DFT results

Q: What does r²SCAN+rVV10 give for t-ZrO2:Ba (P42/nmc) with 3.12% Ba on the cation sublattice and 1.56% charge-compensating V_O on the O sublattice (clamped to the polar phase's (111) plane at 0% biaxial strain, in its own lowest orientation, one quasi-random Zr31BaO63 cell)?
A: The effective coordination number of barium is 7.4, the average bond length l_av of Ba is 2.585 angstrom, the effective coordination number of zirconium is 6.5, the average bond length l_av of Zr is 2.149 angstrom, the effective coordination number of oxygen is 3.3 and the average bond length l_av of O is 2.152 angstrom.

Q: What does r²SCAN+rVV10 give for a C atom (bonded to 2 F, and to O and Ga of the surface) of intact adsorbed CF2 on clean amorphous InGaZnO4 (coverage 0.86 per nm²) (remark: one small patch, and a learned potential made the glass; at best metastable, as a reacted form is lower; a bond of the surface opens)?
A: The shortest C–F bond length is 1.35 angstrom, the longest C-F bond distance is 1.41 angstrom, the length of the C-O bond to the substrate is 1.35 angstrom, the length of the C-Ga bond to the substrate is 2.02 angstrom and the vertical distance above the highest heavy atom of the adsorbate-free surface is 0.0 angstrom.

Task: estimate the r2SCAN result for Si substituting for Ni at the Σ7 (321)[-111] symmetric tilt grain boundary in CsCl-type NiAl (substituting on the most compressed Ni site, one solute atom per 0.92 nm²) (remark: not checked against measurements; the solute relaxes over 1 Å off that site).
Answer: segregation energy relative to a substitutional site in bulk NiAl (negative = favorable segregation) -0.56 eV

Q: What does ωB97M-V//ωB97X-D3(BJ) give for electron-impact ion-pair formation from gas-phase RhH(PF3)3 yielding RhH(PF3)2⁺ and PF3⁻ (remark: not checked against measurements)?
A: The thermochemical onset at 0 K is 9.94 eV.

Q: What does RPBE on rescaled r²SCAN geometries give for I trapped at a vacancy in Rh in Fm-3m (vacancies in equilibrium, under 1 bar each of HI and H2, if no compound forms) (remark: not checked against measurements)?
A: The base-10 logarithm of the solid solubility of iodine at 100 °C in atoms per matrix atom is -41.7, the base-10 logarithm of the solid solubility of iodine at 400 °C in atoms per matrix atom is -25.3 and the base-10 logarithm of the solid solubility of iodine at 800 °C in atoms per matrix atom is -17.7.

Q: What does HISS give for Al_Ga with added H near the a-HfO2/a-InGaZnO4 interface (1.0 Å into the amorphous InGaZnO4 from interface 1) (remark: one site in one model; shallow levels aren't counted)?
A: The q for E_VBM ≤ E_F ≤ E_CBM in a-InGaZnO4 is 1 e.

Task: estimate the scalar-relativistic r²SCAN result for an isolated Al⁰–Ge⁰ atom pair (lowest electronic state found, relative to the separate atoms) (remark: not checked against measurements).
Answer: interatomic potential at 0.2 Å 7954.8 eV, interatomic potential at 0.25 Å 4995.1 eV, interatomic potential at 0.3 Å 3267.0 eV, interatomic potential at 0.35 Å 2208.9 eV, interatomic potential at 0.4 Å 1541.4 eV and interatomic potential at 0.45 Å 1112.2 eV

Task: estimate the r²SCAN+rVV10 result for the reaction O-[C4H12NSi]* + HfCl4 → O-HfCl3* + [C4H12NSi]Cl at a full inhibitor layer of bis(dimethylamino)dimethylsilane (bound by SiMe2(NMe2)2 + H* → SiC4H12N* + C2H7N; 2.1 per nm²), less one molecule per cell, on amorphous SiO2 film surface with an areal OH density of 4.1/nm² (1.45 nm² cell) (remark: one patch of a glass that a learned potential made; the reference layer relaxed to a lower form; the slab has a lower form).
Answer: reacting Si–Cl bond distance at the saddle point 2.71 angstrom, reacting Hf–O bond distance at the saddle point 2.09 angstrom, reacting Si–O bond distance at the saddle point 2.35 angstrom and reacting Hf–Cl bond distance at the saddle point 2.55 angstrom

Q: What does r²SCAN ΔSCF on r²SCAN+rVV10 geometries give for a C atom (bonded to 2 H, C and Ga; C-C 1.53 Å, C-Ga 2.00 Å; one of 2 alike) of intact adsorbed GaEt3 on bare Si(100) p(2×2) surface with tilted dimers (coverage 0.85 per nm²) (remark: its lab check passed, but had no case like this; at best metastable, as a reacted form is lower)?
A: The BE(C 1s) relative to E_vac of the surface prior to adsorption (single-line experimental calibration) is 288.07 eV.

Q: What does PBE0-D3(BJ) give for gaseous BCl3(SMe2)?
A: The electric dipole moment is 6.15 D, the HOMO level is -8.06 eV, the computed E_LUMO − E_HOMO is 7.52 eV, the ZPVE is 225.2 kJ mol⁻¹, the S°_298 is 410 J/(mol K) and the harmonic wavenumber of the most intense infrared absorption is 783 cm-1.

Q: What does rev-vdW-DF2 give for AlI2(ads) on Mo(321) (remark: this method missed its lab check; a bond is so stretched that an adsorbate may be little more than its pieces; some starts fell apart, so it may be short-lived)?
A: The E_f [reference phases: Al(s), HI(g), H2(g)] is -4.51 eV.

Task: estimate the PBE0-D3(BJ)//ωB97X-D3(BJ) result for the gas-phase dissociative ionization e⁻ + SiH2(C2H4) → SiH2 + C2H4⁺ + 2 e⁻ (remark: not checked against measurements).
Answer: thermochemical onset at 0 K 12.37 eV